Computed values

HSE06-D3(BJ)//r2SCAN+rVV10 with a ωB97M-V cluster correction run on OH-terminated SiO2(101) (α-cristobalite, single silanols, 4.9 OH nm⁻²), etch step (*O)2SiF2 + PF5(g) → (*O)SiF3 + *OPF4 (PF5 breaking the Si-O back bond; once the site has reacted with 1 HF), computational cell spanning 1.63 nm² in the surface plane (remark: r2SCAN+rVV10 missed its lab check on barriers; a barrierless path may exist) finished: activation barrier (from the adsorbed state) = 1.52 eV, transition-state energy (relative to the separated reactants) = 1.24 eV, reverse barrier = 0.87 eV, overall barrier (largest rise from any state to a later one) = 1.52 eV
HSE06-D3(BJ)//r2SCAN+rVV10 run on amorphous-phase HfO2, θ(F) = 6.7 nm⁻², ligand transfer F* + Hhfac → hfac* + HF, which hands hfac to a top Hf atom (originally bonded to 5 F and 1 O), simulation cell with a 1.19 nm² cross-section parallel to the surface (remark: r2SCAN+rVV10 missed its lab check on barriers; a higher saddle may lie on the way; a lower path may exist; one patch of a glass that a learned potential made; the barrier may be largely the molecule's release from another site; the surface is metastable, as it has a lower form) finished: activation barrier (from the adsorbed state) = 1.08 eV, transition-state energy (relative to the separated reactants) = -0.18 eV, reverse barrier (from the adsorbed products) = 0.08 eV, overall barrier (largest rise from any state to a later one, desorption included) = 1.08 eV
HSE06-D3(BJ)//r2SCAN+rVV10 run on H-terminated Si(001)-(2×1) with a subsurface C neighbour (one atom, just below the reaction site), reaction H* + H* → H2(g) (recombinative desorption) at the two atoms of one dimer (Si-H and Si-H), cell cross-section 2.36 nm² parallel to the surface (remark: r2SCAN+rVV10 missed its lab check on barriers) finished: activation barrier = 2.62 eV, reverse barrier (from the adsorbed products) = 0.44 eV
optB88-vdW//r2SCAN+rVV10 run on Si(110):H with one Si–H bond per top-layer atom, reaction SiH4 → SiH3* + H* (opening one of the surface's Si-Si bonds), cell footprint 1.25 nm² (remark: r2SCAN+rVV10 missed its lab check on barriers) finished: activation barrier (from the adsorbed state) = 2.62 eV, transition-state energy (relative to the separated reactants) = 2.41 eV
PBE0-D3(BJ) on r2SCAN+rVV10 geometries run on glassy Hf2Si2O5N2, reaction Si-O + HF → Si-F + H-O of one molecule with one Si-O bond, at one 1.6 Å bond picked for a low transition state, with the attacked Si bonded to 3 O and 1 N, and the leaving O to 1 Si and 1 Hf at an angle of 137° to the bond (remark: barely checked against measurements; a learned potential made the glass; other bonds change too; probably about 0.2 eV too low, to judge by coupled cluster on molecules; the search is unsure in glasses with a metal; the highest of 2 saddles; includes the molecule's move from another atom, where it may react more easily; the attacked bond doesn't fully break) finished: activation barrier (from the molecule's lowest state beside the bond) = 0.07 eV
RPBE//r2SCAN+rVV10 run on clean (2×1)-reconstructed Si0.75Ge0.25(001), reaction SiH2Cl2(g) → SiHCl2* + H* (dissociative adsorption) at the two atoms of one dimer (bare Si and bare Si), cell cross-section 2.41 nm² parallel to the surface (remark: r2SCAN+rVV10 missed its lab check on barriers; one random arrangement of the alloy) finished: activation barrier (from the adsorbed state) = 0.17 eV, transition-state energy (relative to the separated reactants) = 0.38 eV, reverse barrier = 1.98 eV, overall barrier (largest rise from any state to a later one) = 0.38 eV
r2SCAN+rVV10 run on bare GaAs(001)-c(4×4) (β structure), reaction 2 As (top layer) → As2(g) + a dimer vacancy (desorption of a group V dimer) at the two atoms of one dimer (bare As and bare As), dimer in the middle position of its block, in-plane cell area 1.28 nm² (remark: not checked against measurements; for the first to leave a perfect terrace; no saddle was found) finished: activation barrier = 4.65 eV
RPBE//r2SCAN+rVV10 run on Si0.5Ge0.5(100) 2×1 with a single H bonded to each dimer atom, etch step (*Ge)(*GeH)(*Si)SiH + HF(g) → (*Ge)(*Si)SiHF + *GeH2 (HF breaking the Si-Ge dimer bond), Si site with initial d(Si–H) = 1.49 Å, d(Si–Si) = 2.36 Å, d(Si–Ge) = 2.40, 2.45 Å, 1.22 nm² supercell (remark: r2SCAN+rVV10 missed its lab check on barriers; one random arrangement of the alloy) finished: activation barrier (from the adsorbed state) = 1.39 eV, transition-state energy (relative to the separated reactants) = 1.43 eV, reverse barrier = 2.14 eV, overall barrier (largest rise from any state to a later one) = 1.43 eV
rev-vdW-DF2//r2SCAN+rVV10 run on otherwise clean InP(110), reaction C2H5* → H* + C2H4(g) (β-hydride elimination; the group's β H atom goes to a surface P atom that is bonded to its site) at two bonded surface atoms (In-C2H5 and bare P), 1.47 nm² cell (remark: not checked against measurements; the reference surface relaxed to a lower form) finished: activation barrier = 1.04 eV, reverse barrier (from the adsorbed products) = 0.53 eV
rev-vdW-DF2//r2SCAN+rVV10 run on TiN(111) capped by 1 ML O in the next-layer N positions, with one in three O bearing H, reaction O-[C5H13O2Si]* + MoCl5 → O-MoCl4* + [C5H13O2Si]Cl at a full inhibitor layer of trimethoxy(propyl)silane (bound by Si(nPr)(OMe)3 + H* → SiC5H13O2* + CH4O; 1.8 per nm²), cell footprint 1.62 nm² (remark: not checked against measurements; the adsorbed precursor is ionized, so this holds only at about one per cell) finished: activation barrier (from the adsorbed state) = 2.43 eV
r2SCAN+rVV10 run on amorphous HfSiO4, reaction Hf-O + NH3 → Hf-NH2 + H-O of one molecule with one Hf-O bond, at one 2.16 Å bond picked as typical, with the attacked Hf bonded to 7 O, and the leaving O to 3 Hf at angles of 90° and 147° to the bond (remark: barely checked against measurements; a learned potential made the glass; other bonds change too; probably about 0.2 eV too low, to judge by coupled cluster on molecules; the search is unsure in glasses with a metal; includes the molecule's move from another atom, where it may react more easily; the attacked bond doesn't fully break) finished: activation barrier (from the molecule's lowest state beside the bond) = 2.10 eV
RPBE//r2SCAN+rVV10 run on amorphous InGaZnO4 surface with an OH density of 6.9 nm⁻², reaction O-WF5* + H2O → O-WF4(OH)* + HF (co-reactant's ligand exchange; following O-H* + WF6 → O-WF5* + HF; the grafted W is bonded to one O and one OH of the surface), cell cross-section 1.16 nm² parallel to the surface (remark: r2SCAN+rVV10 missed its lab check on barriers; one patch of a glass that a learned potential made) finished: activation barrier (from the adsorbed state) = 0.71 eV, transition-state energy (relative to the separated reactants) = 0.59 eV, reverse barrier (from the adsorbed products) = 0.52 eV
RPBE//r2SCAN+rVV10 run on bare W(110), reaction SiH3(NiPr2) → SiH3* + NiPr2* (SiH3(NiPr2) = (diisopropylamino)silane), 1.13 nm² cell (remark: r2SCAN+rVV10 missed its lab check on barriers) finished: activation barrier (from the adsorbed state) = 1.33 eV, transition-state energy (relative to the separated reactants) = -0.71 eV
ωB97M-V//r2SCAN+rVV10 run on amorphous Al2O3 with 7.2 OH per nm², reaction Mo(MeCp)(CO)2(NO) → Mo(MeCp)(CO)(NO)* + CO (Mo(MeCp)(CO)2(NO) = dicarbonyl(methylcyclopentadienyl)(nitrosyl)molybdenum), 1.11 nm² cell (remark: r2SCAN+rVV10 missed its lab check on barriers; one patch of a glass that a learned potential made; the slab has a lower form) finished: activation barrier (from the adsorbed state) = 1.08 eV, transition-state energy (relative to the separated reactants) = -0.19 eV
r2SCAN+rVV10 run on Cu2O(100) with 5.6 bridging OH per nm² (a model of copper's native oxide), reaction C2H3O2* + H2O → AcOH + OH* at a full inhibitor layer of acetic acid (bound by AcOH + OH* → C2H3O2* + H2O; 5.6 per nm²), 1.43 nm² cell (remark: this method missed its lab check on layers' densities and losses; the reference surface relaxed to a lower form; the top comes before the co-reactant splits) finished: activation barrier (from the adsorbed state) = 0.81 eV, transition-state energy (relative to the separated reactants) = 0.33 eV
rev-vdW-DF2//r2SCAN+rVV10 run on clean molybdenum (110) surface, reaction benzotriazole → C6H4N3* + H* (by N-H scission), cell footprint 1.12 nm² (remark: r2SCAN+rVV10 missed its lab check on barriers) finished: activation barrier (from the adsorbed state) = 0.94 eV, transition-state energy (relative to the separated reactants) = -2.78 eV
rev-vdW-DF2//r2SCAN+rVV10 run on Si(001)-2×1 with H background coverage around the reaction site and one As atom just beneath that site, reaction SiH2Cl2(g) → SiH2Cl* + Cl* (dissociative adsorption) at the two atoms of one dimer (bare Si and bare Si), cell cross-section 2.36 nm² parallel to the surface (remark: r2SCAN+rVV10 missed its lab check on barriers; a barrierless path may exist) finished: activation barrier (from the adsorbed state) = 0.31 eV, transition-state energy (relative to the separated reactants) = -0.07 eV, reverse barrier = 1.40 eV, overall barrier (largest rise from any state to a later one) = 0.31 eV
rev-vdW-DF2//r2SCAN+rVV10 run on Ge(100)-(2×1), with one H on each dimer atom, etch step (*Ge)2GeF2 + HCl(g) → (*Ge)GeClF2 + *GeH (HCl breaking the Ge-Ge back bond; once the site has reacted with 1 HF), 1.28 nm² cell (remark: r2SCAN+rVV10 missed its lab check on barriers) finished: activation barrier (from the adsorbed state) = 1.68 eV, transition-state energy (relative to the separated reactants) = 1.38 eV, reverse barrier = 1.52 eV
RPBE//r2SCAN+rVV10 run on otherwise H-saturated Si(001)(2×1), reaction SiHCl3(g) → SiHCl2* + Cl* (dissociative adsorption; SiHCl2 goes to the P atom and Cl to the Si atom) at the two atoms of one dimer (bare Si and bare P), cell cross-section 2.36 nm² parallel to the surface (remark: r2SCAN+rVV10 missed its lab check on barriers; the saddle covers only part of the step) finished: activation barrier (from the adsorbed state) = 0.90 eV, transition-state energy (relative to the separated reactants) = 1.17 eV, reverse barrier = 0.90 eV, overall barrier (largest rise from any state to a later one) = 1.17 eV
r2SCAN+rVV10 run on β-Si3N4(0001) with surface group densities of 6.0 nm⁻² for OH and 6.0 nm⁻² for NH, etch step (*N)2(*NH)SiF + HF(g) + NH3(g) → (*N)(*NH)SiF2 + *NH + NH3(g) (HF breaking the Si-N back bond (to *N), with NH3 as the proton's relay), computational cell spanning 1.50 nm² in the surface plane (remark: this method missed its lab check on barriers; the surface is metastable, as it has a lower form) finished: activation barrier (from the adsorbed state) = 1.04 eV, transition-state energy (relative to the separated reactants) = -0.37 eV, reverse barrier (from the adsorbed products) = 0.20 eV
RPBE//r2SCAN+rVV10 run on bare anatase TiO2(101), etch step (*Cl)2(*O)(*OH)TiCl2 → the surface without it + TiCl4(g) (TiCl4 leaving; once the site has reacted with 4 HCl), 1.16 nm² cell (remark: not checked against measurements; the saddle covers only part of the step; the saddle may be that of another motion) finished: activation barrier = 0.14 eV, reverse barrier (from the adsorbed products) = -0.04 eV, overall barrier (largest rise from any state to a later one, desorption included) = 0.18 eV
HSE06-D3(BJ)//r2SCAN+rVV10 run on adsorbate-free InAs(110), reaction Be (adatom) + In (top layer) → Be (top layer) + In (adatom) (an adatom's exchange into the top layer), cell cross-section 1.57 nm² parallel to the surface (remark: not checked against measurements) finished: activation barrier = 0.37 eV, reverse barrier = 1.83 eV
PBE0-D3(BJ) on r2SCAN+rVV10 geometries run on amorphous organosilica (SiCOH) with a quarter of its siloxane linkages replaced by Si-CH2-Si (represented by Si32C16O48H32), reaction Si-C + H2 → Si-H + H-C of one molecule with one Si-C bond, for the bond with the lowest-energy transition state found (remark: barely checked against measurements; the glass is a bond-switching model; probably about 0.2 eV too low, to judge by coupled cluster on molecules) finished: activation barrier (from the molecule's lowest state beside the bond) = 2.60 eV
rev-vdW-DF2//r2SCAN+rVV10 run on Ge(001)-2x1:Cl, reaction SiH4(g) + Cl* → H* + SiH3Cl(g) (exchange with a surface group; the two bonds swap partners) at a surface Sn atom next to Ge, cell cross-section 2.56 nm² parallel to the surface (remark: not checked against measurements) finished: activation barrier (from the adsorbed state) = 1.18 eV, transition-state energy (relative to the separated reactants) = 1.03 eV, reverse barrier (from the adsorbed products) = 1.10 eV, overall barrier (largest rise from any state to a later one, desorption included) = 1.18 eV
rev-vdW-DF2//r2SCAN+rVV10 run on fluorinated wurtzite ZnO(10-10), with 11.9 F per nm², ligand transfer F* + SnCl4 → Cl* + SnFCl3, which hands Cl to a top Zn atom (originally bonded to 4 F and 1 O), 1.34 nm² cell (remark: r2SCAN+rVV10 missed its lab check on barriers; a higher saddle may lie on the way; much of the barrier may be the way back from a partly reacted state; the surface is metastable, as it has a lower form) finished: activation barrier (from the adsorbed state) = 0.61 eV, transition-state energy (relative to the separated reactants) = -0.07 eV, reverse barrier (from the adsorbed products) = 0.82 eV, overall barrier (largest rise from any state to a later one, desorption included) = 0.68 eV
HSE06-D3(BJ)//r2SCAN+rVV10 run on GaN(0001), with three Cl for every four top Ga atoms, etch step *GaCl + HCl(g) → *GaCl-Cl + H (on 1 N) (HCl splitting its H-Cl bond), initial first coordination shell of one N: four Ga neighbors at 1.93, 1.94, 1.95, 1.98 Å, in-plane cell area 1.05 nm² (remark: not checked against measurements; a higher saddle may lie on the way; a lower path may exist; the polar slab has an unscreened field; the saddle covers only a later part of the step) finished: activation barrier (from the adsorbed state) = 2.05 eV, transition-state energy (relative to the separated reactants) = 1.83 eV, overall barrier (largest rise from any state to a later one) = 2.05 eV